Formula; Space group; System; Functional; Remark; Result
CaPb9Co2; P6/mmm; at the lattice parameters of CaMg9Co2; PBEsol; -; "mean nearest-neighbour distance 2.777 Å; mean first-shell distance at the Pb site 3.049 Å"
Mo2Re2S5Se3; Pm; +3% shear deformation between [010] and [001]; PBE+D3(BJ); doubtful: the cells may differ in a second way, such as a distortion that only some of them made, so their differences needn't come from the stated change; "mean nearest-neighbour distance 2.428 Å; minimum distance from Re to its nearest neighbors 2.388 Å; maximum distance from Re to its first-shell neighbors 2.543 Å"
PbGe2C3; P3m1; at the lattice parameters of PbSi2C3; PBEsol; -; "mean nearest-neighbour distance 1.956 Å; mean Ge-site bond distance (CN = 4) 1.968 Å"
NaCuSnN2; P-4m2; on the lattice of NaCuTiN2; PBEsol; -; "mean nearest-neighbour distance 2.183 Å; mean Sn-site bond distance (CN = 4) 2.141 Å"
WVS4; -; sheet, +1.6% biaxial strain in its plane; PBEsol; -; "mean nearest-neighbour distance 2.361 Å; out-of-plane distance between the outermost atoms 3.007 Å; minimum distance from W to its nearest neighbors 2.386 Å; maximum distance from W to its first-shell neighbors 2.400 Å"
MnInAl; Fmmm; -2.4% equibiaxial strain in (010), other strain components zero; PBEsol; -; "mean nearest-neighbour distance 2.550 Å; minimum distance from In to its nearest neighbors 2.632 Å; maximum distance from In to its first-shell neighbors 3.181 Å"
SiSn; R3m; +1.8% shear strain between [1-100] and [11-20]; PBEsol; -; "mean nearest-neighbour distance 2.519 Å; minimum distance from Si to its nearest neighbors 2.349 Å; maximum distance from Si to its first-shell neighbors 2.599 Å"
Sb2SSeTe; R3m; -2.25% equibiaxial strain in (0001), other strain components zero; PBE+D3(BJ); -; "mean nearest-neighbour distance 2.842 Å; minimum distance from Te to its nearest neighbors 2.927 Å; maximum distance from Te to its first-shell neighbors 2.927 Å"
CdSiSeTe2; -; 2D form, uniaxial ΔL/L0 = +0.5% along the in-plane direction orthogonal to a shortest lattice vector; PBE; -; "mean nearest-neighbour distance 2.779 Å; out-of-plane distance between the outermost atoms 6.862 Å; minimum distance from Cd to its nearest neighbors 2.916 Å; maximum distance from Cd to its first-shell neighbors 2.925 Å; lateral strain ε_lat (in-plane) -0.384 %"
Hg6S3Te2Se; P31m; -; PBE; doubtful; mean nearest-neighbour distance 2.654 Å
ordered AlAs0.5Sb0.5; P-4m2; +2% equibiaxial strain in (001), other strain components zero; PBE; -; "mean nearest-neighbour distance 2.596 Å; minimum distance from As to its nearest neighbors 2.564 Å; maximum distance from As to its first-shell neighbors 2.564 Å"
NaMnO2; P-1; +1% [001] uniaxial strain, lateral dimensions fixed; PBE; -; "mean nearest-neighbour distance 2.035 Å; minimum distance from O to its nearest neighbors 1.920 Å; maximum distance from O to its first-shell neighbors 1.928 Å"